Calculated properties

formula & symmetry & method & remark & product of bulk resistivity and electron mean free path for current along a, with constant mean free path [×10⁻¹⁶ Ω m²] & resistivity–mean free path product for transport along b, constant-λ approximation [×10⁻¹⁶ Ω m²] & (ρ₀λ)_c, constant mean free path [×10⁻¹⁶ Ω m²] & product of bulk resistivity and electron mean free path, averaged over current directions, with constant mean free path [×10⁻¹⁶ Ω m²] \\
\hline
MoCo2B4 & No. 71 & r²SCAN + spin-orbit coupling & not checked against measurements & 14.0 & 11.3 & 22.4 & 14.7 \\